Crystal  System  Method  Shortest nonbonded C···S distance between adsorbate C and surface S [angstrom]
aniline adsorbed on a free monolayer of MoS2, with one top S in 16 missing  molecularly adsorbed at 0.72 per nm²  r²SCAN+rVV10  3.36
RuCp2 adsorbed on a free monolayer of WS2  molecularly adsorbed at 0.72 per nm²  r²SCAN+rVV10  3.41